First-principles data

Crystal; Symmetry; Case; Theory; Remark; ΔEf [eV]
W5MoN6; P3m1; neutral W vacancy (site 5 of 5), 48-atom cell, from the pure elements; optPBE-vdW; doubtful: it includes the strain energy of another functional's geometry; 1.26